TaRhBa2O6 (10-10) surface [#164]
functional: r²SCAN
IP: 3.84 eV

ZnCaSe2 (111) surface [#115]
functional: r²SCAN+rVV10
IP: 3.99 eV

CuPO4 (111) surface [#15]
functional: r²SCAN+rVV10
IP: 8.64 eV

BaInSiH [P3m1], (11-20) surface
functional: r²SCAN+rVV10
IP: 3.85 eV

Pt2PbO6 (0001) surface [#162]
functional: r²SCAN+rVV10
IP: 7.35 eV

TiSi2N4 (0001) surface [#164]
functional: r²SCAN+rVV10
IP: 6.22 eV

Pd2TlS3 (0001) surface [#166]
functional: r²SCAN+rVV10
IP: 5.30 eV

AgLiO2 (100) surface [#14]
functional: r²SCAN+rVV10
IP: 4.42 eV

SnCuLa3S7 (10-10) surface [#173]
functional: r²SCAN
IP: 5.70 eV

tetragonal Ruddlesden-Popper Hf2Sr3O7 (001) surface
functional: r²SCAN
IP: 4.60 eV

Th2N2S (01-11) surface [#164]
functional: r²SCAN
IP: 4.51 eV

calcite-type indium(III) borate (10-14) surface
functional: r²SCAN+rVV10
IP: 7.14 eV